Crystal, Space group, System, Functional, Result
Cu7GaAl4, P-1, "neutral Cu vacancy (next to 5 Al, 6 Cu and 1 Ga), 24-atom cell", TM, DOS within ~0.4 eV of E_F 0.239 states/eV per atom
Mn₆N, C2/m, -, vdW-DF-cx, DOS within ~0.4 eV of E_F 1.151 states/eV per atom
Ca₂Pt₃PdZn₄, C222, "Ag-on-Zn substitution (site 2 of 3), 1 in 12", r²SCAN+SOC, DOS within ~0.4 eV of E_F 0.271 states/eV per atom
Ir₃PtNi₄Si₈, Pm, -, HSE06, DOS within ~0.4 eV of E_F 0.174 states/eV per atom
Sr3Pt, P312, "Ag substituting for Pt, 1 in 6", HSE06, DOS within ~0.4 eV of E_F 0.572 states/eV per atom
MgY₂Ni, P4/mmm, -, r²SCAN, DOS within ~0.4 eV of E_F 0.698 states/eV per atom
LaNiO₃, R3̄c, "Br-on-O substitution, 1 in 24", r²SCAN, DOS within ~0.4 eV of E_F 0.114 states/eV per atom; spin polarization ratio near the Fermi energy 89.67 %; total spin moment m_s of the cell 9 μB; maximum atom-resolved spin moment 1.257 μB
ZrZn3, Pm-3m, -, AM05, DOS within ~0.4 eV of E_F 0.649 states/eV per atom
ScZr₃O, R3̄m, -, PBEsol, DOS within ~0.4 eV of E_F 0.967 states/eV per atom
CaRh₂GeP, I4mm, -, revTPSS, DOS within ~0.4 eV of E_F 0.485 states/eV per atom
In2Au2Sn3, I4mm, "Ag substituting for In (12-fold site), 1 in 10", WC, DOS within ~0.4 eV of E_F 0.383 states/eV per atom
TlSe-type In₀.₅Ga₀.₅Se, I4/mcm, "neutral antisite Ga on the Se sublattice, 32-atom cell", LDA, DOS within ~0.4 eV of E_F 0.133 states/eV per atom